HSE06 on r2SCAN geometries run on a-In–Ga–Zn–O with cation ratio In:Ga:Zn = 3:1:2, O atom (bonded to 1 In and 2 Zn; 3.57 Å from the defect) at an O vacancy with one H 2.8 Å away (charge -1; as H on metal; the missing O was bonded to 1 In, 1 Ga and 2 Zn; the metals nearest to the vacant site are Ga at 1.5 Å, In at 1.8 Å, Zn at 2.7 Å, Zn at 2.9 Å and Zn at 3.0 Å) (remark: such values missed their lab check; a learned potential made the glass; it may ionize in a larger cell; metals trap two of the electrons, and in HSE06 such forms are almost never as stable as charge +1) finished: ¹⁷O quadrupole coupling C_Q (eQV_zz/h) = 4.26 MHz